DFT results

We ran one-shot HSE06 on r2SCAN+rVV10 orbitals and geometries on a free-standing (001) film of 6 cation layers cut from monoclinic (P21/c) Hf0.5Zr0.5O2 (Hf and Zr in alternate planes, 2×1 cell, bare, doped with 2 Nd for Hf and 1 O vacancy per 53 Å² cell, dopants in the outermost cation layer at the face with the lower vacuum level before doping) (remark: not checked against measurements; includes a lasting rearrangement of the host) and found that its solution energy (taking up hexagonal Nd2O3 and giving off monoclinic HfO2) is -0.500 eV per Nd. We ran r2SCAN on an O atom (bonded to 3 Ga; 2.97 Å from the defect) at an O vacancy holding one H (charge -1; as H on metal; the missing O was bonded to 3 Ga; nearest metals Ga at 1.6 Å, Ga at 1.8 Å, Ga at 2.5 Å, Ga at 3.4 Å and Ga at 3.6 Å) in amorphous In-Ga oxide (In:Ga = 1:5) (remark: such values missed their lab check; a learned potential made the glass; metals trap two of the electrons, and in HSE06 such forms are almost never as stable as charge +1) and found that its quadrupole coupling C_Q of ¹⁷O is 4.92 MHz and its field-gradient asymmetry η is 0.47. We ran r2SCAN + Landauer transport on Mn at the Σ3(111)[1-10] coherent twin boundary in fcc Ir (substituting for Ir, 5.21 solute atoms per nm²) (remark: this method missed its lab check on pure metals' clean boundaries; what a magnetic solute adds depends strongly on the functional; may not be converged) and found that its specific resistance of one spin channel alone (spin up) is 0.756 fΩ m² and its specific resistance of one spin channel alone (spin down) is 1.01 fΩ m². We ran r2SCAN+rVV10 on the band of the Al-O stretch of OH bonded to Al (2 modes per cell) at the reacting site after the step O-H* + HfCl4 → O-HfCl3* + HCl on OH/H-terminated AlN(10-10) (one OH on each surface Al, one H on each surface N) (0.9 nm² cell) (remark: the product may have lower forms) and found that its harmonic wavenumber (intensity-weighted mean) is 824 cm-1 and its harmonic wavenumber with D in place of H is 807 cm-1. We ran harmonic transition-state theory on rev-vdW-DF2 on the reaction SiH2Cl2* → SiH2Cl* + Cl* on Co/Si-terminated CoSi(100) precovered with 3.4 CH2CHCH2 per nm² (1.17 nm² cell) (remark: this method missed its lab check on clean surfaces' barriers; the layer rearranges into a higher form than its reference, and a lower one may exist; the saddle has no imaginary mode on a rigid slab) and found that its log10 of the backward rate constant in s⁻¹ (300 °C, per site at unit coverages) is 4.5. We ran PBEsol on r2SCAN geometries on an N vacancy (in the electrode's outer plane; nearest its centre are Ta at 1.8 Å, Ta at 2.2 Å and Ta at 2.2 Å) in a stack of a-Al2O3 between two TaN(001) contacts (4.8 extra O/nm²) (remark: atoms' shifts narrowly missed their lab check; one small model of the interface; the stack has a lower, rebuilt form) and found that its initial-state Ta 4f binding-energy shift caused by the defect (one atom 1.8 Å from the defect's centre) is -0.22 eV, its initial-state Ta 4f binding-energy shift caused by the defect (one atom 2.2 Å from the defect's centre, the lower in value of 2 sorts there) is -0.24 eV, its initial-state Ta 4f binding-energy shift caused by the defect (one atom 2.2 Å from the defect's centre, the higher in value of 2 sorts there) is -0.13 eV, its initial-state Ta 4f binding-energy shift caused by the defect (mean over 2 atoms 2.3 Å from the defect's centre) is -0.39 eV, its initial-state O 1s binding-energy shift caused by the defect (one atom 2.7 Å from the defect's centre) is 0.36 eV and its initial-state O 1s binding-energy shift caused by the defect (one atom 2.9 Å from the defect's centre) is 0.13 eV. We ran HSE06 on r2SCAN+rVV10 geometries on Nd-substituted polar orthorhombic ZrO2 with Nd on 6.25% of cation sites and 1.56% of the O sites vacant to compensate it ((001) film at 0% biaxial strain, one quasi-random Zr30Nd2O63 cell, uniform polarization reversal with the polar and spacer layers swapping roles) (remark: 4f levels left out) and found that its calculated band gap (at the transition state) is 5.0 eV. When an O atom (bonded to 4 In; 2.93 Å from the defect) at an O vacancy holding one H (charge +1; as H on metal; the missing O was bonded to 2 In and 1 Ga; nearest metals Ga at 1.9 Å, In at 2.1 Å, In at 2.7 Å, In at 3.3 Å and In at 3.5 Å) in amorphous oxide of In and Ga in the atomic ratio 2:1 is calculated with HSE06 on r2SCAN geometries (remark: such values missed their lab check; a learned potential made the glass), the quadrupole coupling C_Q of ¹⁷O is 2.07 MHz.